At the r2SCAN+U level, Co2O(PO4) (I41/amd) shows a L* (CIELAB colour) of 32, an a* (CIELAB colour) of 14, a b* (CIELAB color) of 2 and a CIELAB chroma C* of 14.